DFT results

Formula & Space group & Case & Functional & Result \\
\hline
Ge7C & No. 215 & - & GFN1-xTB (tight binding) & mean density of states in a window of roughly ±0.4 eV centred on EF 0.133 states/eV per atom; Voigt–Reuss–Hill shear modulus 36.74 GPa; VRH Young's modulus 96.20 GPa; highest zone-center phonon frequency of the computed cell 310.8 cm^-1; mixing energy relative to Ge and C in the Fd-3m structure 428.7 meV/atom; ν (Hill average) 0.309 \\
PdZn3 & No. 187 & neutral palladium vacancy defect, supercell size: 36 atoms & r2SCAN & mean density of states in a window of roughly ±0.4 eV centred on EF 0.346 states/eV per atom \\
La2CuO4 & Cmce & - & PBE & mean density of states in a window of roughly ±0.4 eV centred on EF 0.146 states/eV per atom \\
WMo2 & No. 164 & - & PBEsol & mean density of states in a window of roughly ±0.4 eV centred on EF 0.574 states/eV per atom \\